We ran r2SCAN+rVV10 on hexagonal TlMo3Se3 (thallium molybdenum selenide) [#176] and found that its net moment is 0.00 μB per atom. We ran DFT (r2SCAN) on Ba2PdBiS [P63/mmc] and found that its net moment is 0.00 μB per atom. We ran DFT (r2SCAN) on MgTlSb [P-62m] and found that its net moment is 0.00 μB per atom. When cubic SrBe3P3 (strontium beryllium phosphide) [#223] is calculated with DFT (PBEsol), the net moment is 0.00 μB per atom. We ran r2SCAN+rVV10 on chalcopyrite CuTlTe2 and found that its net moment is 0.00 μB per atom. We ran DFT (r2SCAN) on Al2BP3O12 [P1] and found that its net moment is 0.00 μB per atom. We ran r2SCAN+rVV10 on K3Cu2AuAs2 [C2/m] and found that its net moment is 0.00 μB per atom. When tetragonal Zr2GaAsTe2 [#115] is calculated with DFT (r2SCAN), the net moment is 0.00 μB per atom. We ran DFT (r2SCAN) on orthorhombic Mn8Al3B6 (manganese aluminum boride) [#65] (remark: the magnetic order is undecided) and found that its net moment is 0.00 μB per atom. When rhombohedral CsGeSbCl6 [#146] is calculated with r2SCAN+rVV10, the net moment is 0.00 μB per atom. When rhombohedral YAlH6 (yttrium aluminum hydride) [#166] is calculated with r2SCAN+rVV10, the net moment is 0.00 μB per atom. When orthorhombic NaNH2 [#38] is calculated with r2SCAN+D3, the net moment is 0.00 μB per atom. We ran DFT (PBE) on hexagonal LaBeSi (lanthanum beryllium silicide) [#194] and found that its net moment is 0.00 μB per atom. We ran DFT (r2SCAN) on LaCuBeSi2 [I-4m2] and found that its net moment is 0.00 μB per atom. We ran DFT (r2SCAN) on tetragonal Nb-Be compound Nb3Be2 [#127] and found that its net moment is 0.00 μB per atom. We ran DFT (PBEsol) on cubic CaTe3 (calcium telluride) [#229] and found that its net moment is 0.00 μB per atom. When rhombohedral Pt2GaRhTe2 (platinum gallium rhodium telluride) [#160] is calculated with r2SCAN+D4, the net moment is 0.00 μB per atom. When orthorhombic SrTlAs (strontium thallium arsenide) [#62] is calculated with r2SCAN+rVV10, the net moment is 0.00 μB per atom. We ran r2SCAN+rVV10 on SnSeS [P2/m] and found that its net moment is 0.00 μB per atom. When KAuI2 [I4/mcm] is calculated with r2SCAN+rVV10, the net moment is 0.00 μB per atom. When orthorhombic CaMgGe (calcium magnesium germanide) [#62] is calculated with DFT (r2SCAN), the net moment is 0.00 μB per atom. When AgIr2S4 [Fd-3m] is calculated with DFT (r2SCAN), the net moment is 0.00 μB per atom. When CaAu [Cmcm] is calculated with DFT (r2SCAN), the net moment is 0.00 μB per atom. When LiCa2AgAs2 [Pmc21] is calculated with DFT (r2SCAN), the net moment is 0.00 μB per atom. We ran r2SCAN+rVV10 on orthorhombic K-Cd-Sn compound K2CdSn [#63] and found that its net moment is 0.00 μB per atom. When trigonal CdGeSb2Br4 [#156] is calculated with HSE06+D3, the net moment is 0.00 μB per atom. When monoclinic Lu2AgAuO4 (lutetium silver gold oxide) [#10] is calculated with DFT (r2SCAN), the net moment is 0.00 μB per atom. We ran DFT (r2SCAN) on tetragonal CaBiH (calcium bismuth hydride) [#129] and found that its net moment is 0.00 μB per atom. We ran DFT (r2SCAN) on hexagonal NaC8 (sodium carbide) [#191] and found that its net moment is 0.00 μB per atom. We ran DFT (r2SCAN) on tetragonal BaBe2Si2 (barium beryllium silicide) [#139] and found that its net moment is 0.00 μB per atom. We ran r2SCAN+rVV10 on irarsite (IrAsS) [#198] and found that its net moment is 0.00 μB per atom. When orthorhombic Be2SiS4 [#31] is calculated with DFT (r2SCAN), the net moment is 0.00 μB per atom.